First-principles data

[DFT-r2SCAN] Rb₂AgVS₄ (space group Fddd): magnetic moment = 0.0 μB/atom
[DFT-r2SCAN] YPtIn (space group P6̄2m): magnetic moment = 0.0 μB/atom
[DFT-HSE06] ZnGaPS (space group Pmm2): magnetic moment = 0.0 μB/atom
[r2SCAN+D4] GaSiTe (space group R3̄m): magnetic moment = 0.0 μB/atom
[DFT-r2SCAN] Sm₂Mn₂Fe₁₅ (space group R3̄m) (remark: 4f moments left out): magnetic moment = 2.4 μB/atom
[DFT-r2SCAN] NbV₂C₂ (space group R3̄m): magnetic moment = 0.0 μB/atom
[r2SCAN+rVV10] VS₄I (space group P1̄): magnetic moment = 0.0 μB/atom
[rev-vdW-DF2] ZrS₅ (space group Cmcm): magnetic moment = 0.0 μB/atom
[r2SCAN+rVV10] SrCe(PO₄)₂ (space group C2/m): magnetic moment = 0.0 μB/atom
[DFT-r2SCAN] LiPd₂In₄ (space group P4/mmm): magnetic moment = 0.0 μB/atom
[DFT-r2SCAN] Y2Mg3In3 (space group Pmmm): magnetic moment = 0.0 μB/atom
[r2SCAN+U] TiVO₄ (space group Amm2): magnetic moment = 0.2 μB/atom
[DFT-HSE06] zinc-blende MgSe (space group F-43m): magnetic moment = 0.0 μB/atom
[r2SCAN+rVV10] Y₂Ge (space group Cmcm): magnetic moment = 0.0 μB/atom
[DFT-r2SCAN] epsilon-Mn₄N: magnetic moment = 1.2 μB/atom; vs measured: saturation moment per atom 0.24 μB
[DFT-r2SCAN] Zr8O3N2 (space group C2/m): magnetic moment = 0.0 μB/atom
[DFT-r2SCAN] YMoN3 (space group Pna21): magnetic moment = 0.0 μB/atom
[r2SCAN+U] NaCrO2 (space group P63/mmc): magnetic moment = 0.0 μB/atom
[DFT-r2SCAN] cubic double perovskite Ba₂GdRuO₆: magnetic moment = 0.0 μB/atom
[DFT-r2SCAN] Ag₂SiTe₂Se (space group Cmc2₁): magnetic moment = 0.0 μB/atom
[DFT-r2SCAN] CoRu6Si (space group P4/mmm): magnetic moment = 0.0 μB/atom
[DFT-r2SCAN] Zr2ZnN (space group P63/mmc): magnetic moment = 0.0 μB/atom
[B3LYP] CdTe: magnetic moment = 0.0 μB/atom
[DFT-HSE06] Lu₂O₂(CN₂) (space group P3̄m1): magnetic moment = 0.0 μB/atom